Formula	Symmetry	Theory	Remark	Electron effective mass [m_e]
CsRbK2Se2	P4mm	r²SCAN+D3(BJ)	-	0.30
MgHgZn2Te4	I-42m	DFT-HSE06	-	0.12
BaPb2O3	C2/c	BEEF-vdW	-	0.81
LiSbS2	Pnma	r²SCAN+D3(BJ)	-	0.42
KSr2InBr6	R3	r²SCAN+SOC	-	0.93
LiKMoSe4	I-4	DFT-PBEsol	-	1.82
RbKCd2Cl4Br2	I4/mmm	DFT-r2SCAN	-	0.25
Ra4SrO5	I4/m	TPSS	doubtful	0.51
SrMg5P4	P-3m1	DFT-PBEsol	-	0.47
AuInSTe	Cc	DFT-r2SCAN	doubtful	0.35
LiCd2InTe2Se2	Fmm2	AM05	-	0.13
CsRbPb2STe2	Cm	DFT (LDA)	-	0.63
Mg3CdO4	P-6m2	DFT-PBEsol	-	0.28
PbCd3Zn2Se6	Cm	HISS	-	0.30
Ag2SeI4	I4/m	WC	-	0.52
Ca2Zn3CdSe2Te4	C2	vdW-DF2	-	0.11